First-principles data

Q: What does r²SCAN give for a neutral V-on-Ir antisite in TiV2Ir (P42/mmc) (32-atom cell)?
A: The average nearest-neighbor outward relaxation at the defect site is -0.008 angstrom and the max. displacement of host atoms is 0.031 angstrom.

Task: estimate the r²SCAN result for a neutral N vacancy (site 1 of 6) in N6Nb3TiZr2 (P3m1, trigonal) (supercell size: 48 atoms).
Answer: average nearest-neighbor outward relaxation at the defect site 0.013 angstrom and max. displacement of host atoms 0.044 angstrom

Task: estimate the r²SCAN result for a neutral In vacancy (4-fold site) in Ba2Ga4In3Zn (P-4m2, tetragonal) (supercell size: 30 atoms).
Answer: average nearest-neighbor outward relaxation at the defect site -0.102 angstrom and max. displacement of host atoms 0.171 angstrom

Q: What does r²SCAN give for a neutral Sb vacancy (site 1 of 2) in AlGaSb2 (C222, orthorhombic) (supercell size: 24 atoms)?
A: The average nearest-neighbor outward relaxation at the defect site is -0.189 angstrom and the max. displacement of host atoms is 0.663 angstrom.